Simulation summary

Task: estimate the r2SCAN result for amorphous SiO2/largely crystalline HfO2 with an oxide layer of 50% Ba and 50% Tl (remark: a learned potential made the glass).
Answer: shift in threshold voltage -1.198 V, thickness increase 2.856 Å and relative energy per cation (crystalline oxide = 0) -1.027 eV

Task: estimate the r2SCAN result for amorphous SiO2/largely crystalline HfO2 with an oxide layer of 50% La and 50% Pr (remark: a learned potential made the glass).
Answer: shift in threshold voltage -0.665 V, thickness increase 2.898 Å and relative energy per cation (crystalline oxide = 0) -0.491 eV